polar orthorhombic (Pca21) ZrO2 with Tb on 18.8% of the cation sites and compensating vacancies on 4.69% of the O sites (stress-free, one quasi-random Zr26Tb6O61 cell) was studied in r²SCAN+rVV10 (remark: not checked against measurements; the polar phase is strongly distorted; a more distorted form of the stress-free polar phase is lower), where its K_VRH equals 195 GPa and its shear modulus G (VRH) equals 80 GPa. Pca2₁ ZrO2 with 3.12% Y on cation sites and 1.56% Cl on anion sites (stress-free, one quasi-random Zr31YO63Cl cell) was studied in r²SCAN (remark: not checked against measurements), where its K_VRH equals 195 GPa and its shear modulus G (VRH) equals 102 GPa. Within r²SCAN, anion-doped polar o-ZrO2 with 1.56% of the anion sites occupied by C and 1.56% of the O sites vacant as charge compensation (stress-free, Zr32CO62 cell) (remark: not checked against measurements) is found to have a K_VRH of 209 GPa and a shear modulus G (VRH) of 98 GPa.